First-principles data

Within DFT (PBEsol), monoclinic YSc<sub>2</sub>Ga<sub>3</sub>N<sub>6</sub> (space group Cm) is found to have a hole mass (harmonic mean over directions) of 0.716 m_e. Within SevenNet-0 (machine-learned potential), TiIr (space group P4/mmm) (-1.6% uniaxial strain along [110]) is found to have an energy relative to the unstrained cell of 1.549 meV/atom and a uniaxial stress, positive in tension of -2.090 GPa. B1 yttrium nitride (biaxially strained by +0.8% in the (110) plane) was studied in MACE-MPA-0+D3(BJ) (machine-learned potential), where its energy relative to the unstrained cell equals 2.153 meV/atom and its mean in-plane stress, positive in tension equals 2.933 GPa. Within PBEsol+SOC, Gd2CrO6 (space group I-42m) is found to have a largest spin moment on one atom of 6.739 μB and a largest orbital moment on one atom, in size of 0.017 μB. Within PET-OMAD-S+D3(BJ) (machine-learned potential), hexagonal antimony selenobromide (SbSeBr) (space group P6<sub>3</sub>mc) is found to have an elastic constant C44 of 15.98 GPa and a Poisson's ratio (Hill average) of 0.284. Within DFT (PBEsol), Fe3Pt2PdNi6 (space group Pmm2) (at 5 GPa) is found to have a magnetic moment of 1.13 μB/atom. orthorhombic Mn<sub>2</sub>CoAl<sub>2</sub>B<sub>2</sub> (space group Cmmm) was studied in SevenNet-0 (machine-learned potential) (remark: doubtful: it relaxed to a cell whose proportions differ from the given one's by over 8%), where its lowest optical phonon at the zone centre (negative if imaginary) equals 79.88 cm⁻¹. Within rev-vdW-DF2, tetragonal Ta<sub>5</sub>W<sub>4</sub>Mo (space group P4/mmm) is found to have a density of states within about 0.2 eV of the Fermi level of 0.696 states/eV per atom. Within r2SCAN meta-GGA, V3PtB4 (space group Pmmm) is found to have a formation energy of -0.73 eV/atom. Within SevenNet-l3i5+D3(BJ) (machine-learned potential), cubic NaSrHfNbO<sub>6</sub> (space group F-43m) is found to have a volume of 13.4 Å³/atom. orthorhombic Ag<sub>2</sub>CuAl<sub>5</sub> (space group Cmmm) (ε<sub>biax</sub> = -2.25% in the (010) plane, all other strains zero) was studied in DFT (PBEsol), where its computed band gap equals 0.00 eV. Sc4Mn4PbSi3 (space group I4mm) (spins alternating (110) planes) was studied in rMS-RPBEl, where its magnetic moment equals 0.00 μB/atom. trigonal RuRh<sub>4</sub>Ni<sub>5</sub> (space group P3m1) (biaxially strained by +1.5% in the (0001) plane) was studied in r2SCAN meta-GGA, where its magnetic moment equals 0.56 μB/atom. trigonal HfSn<sub>3</sub>S<sub>6</sub>Se<sub>2</sub> (space group P3m1) was studied in TM, where its onset of strong absorption (10 per μm) equals 2.215 eV, its reflectance at 589 nm equals 31.93 %, its refractive index at 589 nm equals 3.564, its extinction coefficient at 589 nm equals 0.337, its refractive index at 193 nm equals 2.072 and its extinction coefficient at 193 nm equals 2.279. Within PET-MAD-S 1.6 (machine-learned potential), orthorhombic ZrSi<sub>3</sub>O<sub>8</sub> (space group Cmmm) is found to have a volume of 9.0 Å³/atom. Within DFT-LDA, monoclinic C<sub>26</sub>H<sub>8</sub>F<sub>4</sub>N<sub>4</sub>S<sub>2</sub> (space group P2<sub>1</sub>/c) (remark: doubtful: the gap is so narrow that the bands may be inverted) is found to have an electron effective mass of 2.35 m_e. Within PET-OMAD-S (machine-learned potential), orthorhombic K<sub>2</sub>TeI<sub>2</sub>Br<sub>2</sub> (space group Pmmn) is found to have a shear modulus (Hill average) of 6.30 GPa, a Young's modulus (Hill average) of 16.07 GPa, a highest zone-centre vibration of the computed cell of 166.5 cm⁻¹, an energy relative to the Fmmm order of 4.488 meV/atom, a Poisson's ratio (Hill average) of 0.275 and a longitudinal speed of sound in a polycrystal of 2.301 km/s. tetragonal LaZn<sub>3</sub>Al (space group I4mm) (under uniaxial strain of +1.6% in the [110] direction) was studied in r2SCAN meta-GGA, where its mean transverse strain equals -0.461 %. In4Al3Sb7 (space group R3m) (R3m order with 14% unlike pairs) was studied in HSE06 hybrid DFT, where its computed smallest direct gap equals 0.878 eV and its energy relative to the R3m order with 29% unlike pairs equals 0.586 meV/atom. triclinic CuNiPt<sub>2</sub> (space group P-1) was studied in DFT (PBEsol), where its volume equals 13.1 Å³/atom. Within HLE16, tetragonal lithium barium orthosilicate (Li<sub>2</sub>BaSiO<sub>4</sub>) (space group I-42m) is found to have an electron effective mass of 0.63 m_e. rhombohedral ScIn<sub>2</sub>B<sub>2</sub>N<sub>5</sub> (space group R3m) was studied in HSE06 hybrid DFT, where its computed smallest direct gap equals 1.794 eV. Within SevenNet-0 (machine-learned potential), orthorhombic Cr<sub>3</sub>Ni (space group Cmmm) (remark: doubtful: it relaxed to a cell whose proportions differ from the given one's by over 8%) is found to have a shear modulus (Hill average) of 49.84 GPa, a Young's modulus (Hill average) of 138.9 GPa, a Poisson's ratio (Hill average) of 0.394, a longitudinal speed of sound in a polycrystal of 6.038 km/s, a transverse speed of sound in a polycrystal of 2.527 km/s and an elastic Debye temperature of 377.9 K. Sc3PtMn2 (space group P4/mmm) was studied in HSE06 hybrid DFT, where its computed band gap equals 0.00 eV.